Simulation summary

Within r2SCAN molecular dynamics, one impact of a neutral 35 eV Ar atom on clean Si0.5Ge0.5(100)-p(2×2) surface with buckled dimers (incident along the normal, aimed at a point 0.1 Å from the highest Si atom, on a line that passes 0.10 Å from Si 0.9 Å below the top and 1.97 Å from Ge 3.1 Å below the top, slab at 0 K) (remark: one trajectory, not a mean) is found to have a minimum projectile–Ge separation during the impact of 2.39 Å, a minimum projectile–Si separation during the impact of 1.42 Å, a largest kinetic energy acquired by a recoiling Si atom of the target of 26.78 eV and a largest kinetic energy acquired by a recoiling Ge atom of the target of 13.68 eV.